LDA predicts that FeWS3Se (P3m1) (at 1 GPa) has a density of states within about 0.2 eV of the Fermi energy of 0.537 states/eV per atom, a spin polarisation of the electronic states near the Fermi level of -39.20 % and a largest atomic spin magnetic moment of 1.432 μB.